Simulation summary

HCOOH on Mo(110) with 1.7 preadsorbed (CH₃)₃CN per nm², A = 1.75 nm²
functional: rev-vdW-DF2
remark: this method missed its lab check on clean surfaces; the clean surface's cell may differ in width
change in adsorption energy from the clean surface (positive if weaker): -0.04 eV

H₂O on Ru(0001) with 5.9 preadsorbed C₂H₅ per nm², A = 1.02 nm²
functional: RPBE//rev-vdW-DF2
remark: the same calculation in rev-vdW-DF2 missed its lab check on clean surfaces; it binds differently on the clean surface
change in adsorption energy from the clean surface (positive if weaker): 0.18 eV